With r2SCAN+rVV10, we obtain for the perovskite polymorph of LaAlO3 (pseudomorphic (001) layer, biaxial strain ε_∥ = +1%, Imma) (remark: not checked against measurements) a mean distance between lanthanum and its coordinating neighbours of 2.654 angstrom, a shortest La bond length of 2.497 angstrom, a La-site ECoN of 11.2, a maximum atomic displacement of La relative to its ideal position of 0.00 angstrom, a mean distance between aluminum and its coordinating neighbours of 1.904 angstrom and a shortest Al bond length of 1.886 angstrom.